DFT results

Compound, System, Theory, Remark, Result
amorphous oxide with a metal composition of In:Ga:Zn = 2:3:1, "O atom (bonded to 1 In, 1 Ga and 1 Zn; 3.11 Å from the defect) at an O vacancy holding two H (charge 0; as two H on metals; the missing O was bonded to 1 In, 2 Ga and 1 Zn; nearest metals Ga at 2.0 Å, Ga at 2.2 Å, In at 2.3 Å, Zn at 2.8 Å and Ga at 3.4 Å)", LAK on r2SCAN geometries, such values missed their lab check; a learned potential made the glass, ¹⁷O C_Q 4.17 MHz
amorphous In-Ga oxide (In:Ga = 3:1), "O atom (bonded to 2 In and 1 Ga; 3.03 Å from the defect) at interstitial H (charge -1; as H on metal; nearest metals Ga at 1.7 Å, In at 2.3 Å, Ga at 2.9 Å, Ga at 3.2 Å and In at 3.3 Å)", HSE06 on r2SCAN geometries, such values missed their lab check; a learned potential made the glass; usually not the lowest form at this charge, ¹⁷O C_Q 3.44 MHz
amorphous indium gallium oxide with an atomic In:Ga ratio of 1:5, "O atom (neighbours Ga at 1.80 Å (which has 4 O), Ga at 1.80 Å (4 O); 2.68 Å from the defect) at an O vacancy with one H 3.2 Å away (charge -1; as H on metal; the missing O was bonded to 3 Ga; the metals nearest to the vacant site are Ga at 1.6 Å, In at 1.8 Å, Ga at 2.1 Å, Ga at 3.1 Å and Ga at 3.4 Å)", LAK on r2SCAN geometries, "such values missed their lab check; a learned potential made the glass; metals trap two of the electrons, and in HSE06 such forms are almost never as stable as charge +1", ¹⁷O C_Q 5.05 MHz; asymmetry parameter of the nuclear quadrupole interaction 0.88
amorphous gallium zinc oxide with an atomic Ga:Zn ratio of 2:1, "O atom (bonded to 2 Ga and 1 Zn; 3.09 Å from the defect) at an O vacancy (charge 0; the missing O was bonded to 3 Ga; nearest metals Ga at 1.4 Å, Ga at 1.9 Å, Ga at 2.7 Å, Zn at 3.2 Å and Ga at 3.5 Å)", r2SCAN, such values missed their lab check; a learned potential made the glass, ¹⁷O C_Q 5.05 MHz; asymmetry parameter of the nuclear quadrupole interaction 0.73
amorphous In-Ga-Zn oxide (In:Ga:Zn = 3:1:1), "O atom (neighbours Zn at 2.06 Å (which has 4 O), In at 2.14 Å (6 O), In at 2.20 Å (5 O), In at 2.22 Å (5 O); 2.68 Å from the defect) at an O vacancy (charge +2; the missing O was bonded to 2 In and 2 Zn; nearest metals Zn at 2.2 Å, In at 2.5 Å, Zn at 2.6 Å, In at 2.7 Å and Zn at 3.6 Å)", r2SCAN, "such values missed their lab check; a learned potential made the glass; the sign means little, as η is near 1", ¹⁷O C_Q 1.26 MHz; asymmetry parameter of the nuclear quadrupole interaction 0.96
amorphous oxide with a metal composition of In:Ga:Zn = 1:2:1, "O atom (bonded to 3 In and 1 Ga at 1.89 to 2.49 Å), defect-free, quenched sample 7", HSE06 on r2SCAN geometries, such values missed their lab check; a learned potential made the glass, ¹⁷O C_Q -1.66 MHz
amorphous indium zinc oxide with an atomic In:Zn ratio of 1:5, "O atom (bonded to 2 In and 2 Zn; 3.75 Å from the defect) at interstitial H (charge +1; as a hydroxyl; nearest metals Zn at 2.4 Å, Zn at 2.5 Å, Zn at 2.5 Å, Zn at 2.6 Å and In at 2.7 Å)", r2SCAN, such values missed their lab check; a learned potential made the glass, ¹⁷O C_Q -2.59 MHz; asymmetry parameter of the nuclear quadrupole interaction 0.24
amorphous gallium zinc oxide with an atomic Ga:Zn ratio of 1:1, "O atom (bonded to 2 Ga and 1 Zn; 3.61 Å from the defect) at an O vacancy with one H 2.5 Å away (charge -1; as H on metal; the missing O was bonded to 1 Ga and 2 Zn; the metals nearest to the vacant site are Ga at 1.6 Å, Zn at 1.7 Å, Zn at 2.2 Å, Ga at 2.9 Å and Ga at 3.3 Å)", r2SCAN, such values missed their lab check; a learned potential made the glass; metals trap two of the electrons, ¹⁷O C_Q -3.84 MHz; asymmetry parameter of the nuclear quadrupole interaction 0.83
amorphous gallium zinc oxide with an atomic Ga:Zn ratio of 5:1, "O atom (bonded to 3 Ga; 2.60 Å from the defect) at interstitial H (charge -1; as a hydroxyl; nearest metals Ga at 2.4 Å, Ga at 2.5 Å, Ga at 2.8 Å, Ga at 3.0 Å and Ga at 3.2 Å)", LAK on r2SCAN geometries, such values missed their lab check; a learned potential made the glass; metals trap two of the electrons; includes a lasting rearrangement of the glass, ¹⁷O C_Q 4.41 MHz
InGaZnO4 (amorphous), "O atom (neighbours Zn at 1.91 Å (which has 4 O), Ga at 1.93 Å (5 O), In at 2.06 Å (5 O); 3.18 Å from the defect) at an O vacancy with one H 2.3 Å away (charge -1; as H on metal; the missing O was bonded to 3 In and 1 Ga; the metals nearest to the vacant site are In at 1.9 Å, In at 1.9 Å, Ga at 2.1 Å, In at 2.6 Å and Ga at 3.6 Å)", r2SCAN, "such values missed their lab check; a learned potential made the glass; it may ionize in a larger cell; metals trap two of the electrons, and in HSE06 such forms are almost never as stable as charge +1", ¹⁷O C_Q 6.01 MHz; asymmetry parameter of the nuclear quadrupole interaction 0.73
amorphous gallium zinc oxide with an atomic Ga:Zn ratio of 1:5, "O atom (bonded to 4 Zn; 4.00 Å from the defect) at interstitial H (charge +1; as a hydroxyl; nearest metals Zn at 2.4 Å, Ga at 2.5 Å, Zn at 2.6 Å, Zn at 2.6 Å and Zn at 2.8 Å)", HSE06 on r2SCAN geometries, such values missed their lab check; a learned potential made the glass; includes a lasting rearrangement of the glass, ¹⁷O C_Q -1.88 MHz
amorphous oxide with a metal composition of In:Ga:Zn = 1:1:2, "O atom (bonded to 2 Ga and 1 Zn; 3.62 Å from the defect) at an O vacancy with one H 3.7 Å away (charge -1; as H on metal; the missing O was bonded to 2 Ga and 1 Zn; the metals nearest to the vacant site are Zn at 1.4 Å, In at 1.9 Å, Zn at 2.3 Å, Ga at 3.0 Å and Zn at 3.3 Å)", LAK on r2SCAN geometries, "such values missed their lab check; a learned potential made the glass; metals trap two of the electrons, and in HSE06 such forms are almost never as stable as charge +1", ¹⁷O C_Q 4.61 MHz
amorphous oxide with a metal composition of In:Ga:Zn = 5:1:6, "O atom (bonded to 1 In, 1 Ga and 2 Zn; 1.89 Å from the defect) at an O vacancy (charge 0; the missing O was bonded to 2 In and 2 Zn; nearest metals In at 1.8 Å, In at 1.9 Å, Zn at 2.0 Å, Zn at 2.6 Å and Ga at 3.7 Å)", HSE06 on r2SCAN geometries, such values missed their lab check; a learned potential made the glass, ¹⁷O C_Q 1.73 MHz
amorphous In-Ga-Zn oxide (In:Ga:Zn = 2:1:2), "O atom (bonded to 3 In and 1 Ga; 3.44 Å from the defect) at an O vacancy (charge 0; the missing O was bonded to 1 In, 1 Ga and 1 Zn; nearest metals Ga at 1.6 Å, In at 1.6 Å, Zn at 2.0 Å, In at 3.3 Å and Zn at 3.4 Å)", HSE06 on r2SCAN geometries, such values missed their lab check; a learned potential made the glass, ¹⁷O C_Q 2.57 MHz
amorphous oxide with a metal composition of In:Ga:Zn = 1:3:2, "O atom (bonded to 1 In, 2 Ga and 1 Zn; 3.05 Å from the defect) at an O vacancy (charge 0; the missing O was bonded to 1 In and 2 Zn; nearest metals Zn at 1.8 Å, In at 1.8 Å, Zn at 1.8 Å, In at 3.4 Å and In at 3.4 Å)", HSE06 on r2SCAN geometries, such values missed their lab check; a learned potential made the glass, ¹⁷O C_Q -1.14 MHz
amorphous In-Zn oxide (In:Zn = 1:3), "O atom (bonded to 3 In and 1 Zn at 2.07 to 2.26 Å), defect-free, quenched sample 6", HSE06 on r2SCAN geometries, such values missed their lab check; a learned potential made the glass, ¹⁷O C_Q -2.48 MHz